Calculated properties

| compound | space group | case | theory | remark | result | observed |
|---|---|---|---|---|---|---|
| VRh | P4/mmm, no. 123 | - | HSE | - | density of states within about 0.2 eV of the Fermi level 0.774 states/eV per atom; mean Fermi velocity 5.996 10⁵ m/s | - |
| Sr4Ca2P3At3 | C2/m, no. 12 | - | r2SCAN+D3(BJ) | - | mean electronic relative permittivity 5.473; long-wavelength refractive index (mean over directions) 2.339 | - |
| SrGaAlTe4 | P4/nbm, no. 125 | - | GGA-PBEsol | - | elastic constant C13 15.24 GPa; elastic constant C33 69.98 GPa; elastic constant C44 17.85 GPa; Poisson's ratio (Hill average) 0.243; longitudinal speed of sound in a polycrystal 3.113 km/s; transverse speed of sound in a polycrystal 1.812 km/s | - |
| TiRhAl5 | P4/mmm | - | HSE | without LO-TO splitting | highest zone-center phonon 362 cm⁻¹ | - |
| B2 ruthenium aluminide | - | +1.5% biaxial strain in (110), no Poisson relaxation | HSE | - | lowest optical phonon at the zone centre (negative if imaginary) 287.2 cm⁻¹ | - |
| Na2InAlSe2S2 | C2, no. 5 | - | MN12-SX | - | calculated band gap 3.1 eV | - |
| ordered Mo0.5W1.5Ta | Cmm2, no. 35 | - | GGA-PBEsol | - | lowest optical phonon at the zone centre (negative if imaginary) 61.01 cm⁻¹; electron-phonon coupling constant λ 0.248; electrons' mean free path at 300 K 15.54 nm | - |
| AuCuGa2Te2Se2 | C2, no. 5 | - | HISS | - | hole mass (harmonic mean over directions) 0.223 m_e; energy of mixing from AuCuGa2Te4 and AuCuGa2Se4 in the I-42m structure 11.95 meV/atom | - |
| mercury(II) hexafluorosilicate (HgSiF6) | R-3, no. 148 | constrained to the HgGeF6 lattice | PBEsol+D3 | without LO-TO splitting | highest zone-center phonon 687 cm⁻¹ | - |
| B-tantalum pentoxide | - | - | AM05 | doubtful: it includes the strain energy of another functional's geometry | formation energy -2.9 eV per atom | Ta2O5 (phase not stated): formation enthalpy = -2050 kJ/mol (298 K) |
| KNa4CuO2Se | P4/mmm, no. 123 | - | MACE-MPA-0 (machine-learned potential) | - | volume 22 Å³ per atom | - |
| RbCl2 | I4/mmm, no. 139 | - | HSE | - | calculated smallest direct gap 4.253 eV | - |
| anti-CdI2-type dititanium oxide | P-3m1, no. 164 | uniaxial strain ∥ [1-100]: +1% | PBEsol+DMFT | - | largest lasting moment of a d shell in the paramagnet 0.067 μB; largest instantaneous moment of a d shell 1.576 μB; mass enhancement of the quasiparticles 1.223 | - |
| Pd5Pt | P4/mmm, no. 123 | - | HSE | - | calculated band gap 0.0 eV | - |
| Cd3Hg2SeTe4 | R3m, no. 160 | - | Stillinger-Weber (force field) | - | bulk modulus 44 GPa | - |
| Ag2Au2Al | C2/m, no. 12 | - | GGA-PBEsol | doubtful: the cell and its end members may not have kept one structure | energy of mixing from Au4Al and Ag4Al in the I4/m structure -50.02 meV/atom | - |